DFT results

- trigonal Al3InN2As2 (P3m1, no. 156), (11-20) biaxial strain, ε = -0.5%: PET-OMAD-S (machine-learned potential) E_strained − E_unstrained 0.393 meV atom⁻¹, average in-plane stress (σxx + σyy)/2 (tensile > 0) -0.729 GPa
- rhombohedral Zn3Cd2S2Te3 (R3m, no. 160), +2.4% (0001) biaxial strain, out-of-plane dimension fixed: Stillinger-Weber (force field) E_strained − E_unstrained 13.06 meV atom⁻¹, average in-plane stress (σxx + σyy)/2 (tensile > 0) 3.037 GPa